{"formula": "gas-phase dissociative electron attachment e⁻ + Bi(NMe2) → Bi + NMe2⁻", "xc": "PBE0-D3(BJ)//ωB97X-D3(BJ)", "remark": "not checked against measurements; a ground state's spin is unsure", "reaction threshold energy from thermochemistry at 0 K [eV]": 1.14}
{"formula": "electron-induced heterolytic dissociation GaH3(PH3) → GaH3⁻ + PH3⁺ in the gas phase", "xc": "B2GP-PLYP-D3(BJ)//ωB97X-D3(BJ)", "remark": "not checked against measurements", "reaction threshold energy from thermochemistry at 0 K [eV]": 9.98}
{"formula": "gas-phase dissociative ionization e⁻ + Ge(dmamp) → Ge⁺ + dmamp + 2 e⁻", "case": "dmamp: 1-dimethylamino-2-methyl-2-propoxo", "xc": "r2SCAN-D4//ωB97X-D3(BJ)", "remark": "not checked against measurements", "reaction threshold energy from thermochemistry at 0 K [eV]": 12.03}
{"formula": "gas-phase ion-pair formation e⁻ + PH2(OtBu) → PH(OtBu)⁺ + H⁻ + e⁻", "xc": "B2GP-PLYP-D3(BJ)//ωB97X-D3(BJ)", "remark": "not checked against measurements", "reaction threshold energy from thermochemistry at 0 K [eV]": 9.96}
{"formula": "the gas-phase dissociative ionization e⁻ + SiH(OMe) → Si(OMe)⁺ + H + 2 e⁻", "xc": "r2SCAN-D4//ωB97X-D3(BJ)", "remark": "not checked against measurements", "reaction threshold energy from thermochemistry at 0 K [eV]": 9.41}
{"formula": "the gas-phase dissociative ionization e⁻ + BClI → BCl + I⁺ + 2 e⁻", "xc": "ωB97M-V//ωB97X-D3(BJ)", "remark": "not checked against measurements", "reaction threshold energy from thermochemistry at 0 K [eV]": 12.01}
{"formula": "the gas-phase dissociative electron attachment e⁻ + AsHI → AsH⁻ + I", "xc": "B2GP-PLYP-D3(BJ)//ωB97X-D3(BJ)", "remark": "not checked against measurements", "reaction threshold energy from thermochemistry at 0 K [eV]": 1.07}
{"formula": "Cl⁺ fragment ion production via e⁻ + TaClBr2 → TaBr2 + Cl⁺ + 2e⁻ in the gas phase", "xc": "ωB97M-V//ωB97X-D3(BJ)", "remark": "not checked against measurements; a ground state's spin is unsure", "reaction threshold energy from thermochemistry at 0 K [eV]": 17.79}